At the DFT-HSE06 level, HfNb2Mo in P4/mmm shows an electronic density of states near the Fermi level (within about 0.4 eV) of 0.906 states/eV per atom. At the DFT-PBEsol level, Li at the Mg position (LiMg) (site 3 of 3) in Mg5 Y3 in Cmmm, orthorhombic (1 out of 20) shows an electronic density of states near the Fermi level (within about 0.4 eV) of 0.867 states/eV per atom. According to DFT-HSE06, Na at the Ca position (NaCa) in Bi6 Ca4 O13 in Pm, monoclinic (1 out of 8) has a cell length a of 7.223 Å, a unit cell dimension b of 17.56 Å, a lattice parameter c of 5.931 Å, a mean distance between the dopant and its 7 nearest neighbours of 2.567 Å and a lattice volume change on a per-atom basis of -0.142 %. At the r2SCAN+D3(BJ)+SOC level, the (101) surface of Au4 Nb1 in I4/m, tetragonal (10.5-Å-thick slab) (remark: doubtful: it includes the strain energy of another functional's geometry) shows a γ$_{surf}$ of 1.86 J m⁻². At the DFT-PBEsol level, As3 Te1 Y4 in P6$_{3}$/mmc, hexagonal shows an electronic density of states near the Fermi level (within about 0.4 eV) of 0.244 states/eV per atom. At the DFT-PBEsol level, K2SiF2Br2Cl2 in Fmmm shows a volume per atom of 24.3 A^3/atom. According to r2SCAN+D3(BJ), Ge1 Pd3 Y4 in Pmm2, orthorhombic has an electronic density of states near the Fermi level (within about 0.4 eV) of 0.646 states/eV per atom. According to DFT (LDA), the (110) surface of Al3 Rh2 Ti1 in P4/mmm, tetragonal (8.3-Å-thick slab) (remark: doubtful: it includes the strain energy of another functional's geometry) has a γ$_{surf}$ of 2.10 J m⁻².